First-principles data

rev-vdW-DF2 predicts that CO2/Ta(110), clean surface (coverage 0.81 per nm², reacted: split into CO (on Ta) and O (on Ta), 1 C-O bond opened) (remark: the same calculation in r2SCAN+rVV10 missed its lab check; other products may be lower) has an energy of reactive adsorption from the gas phase, negative for exothermic adsorption of -4.77 eV.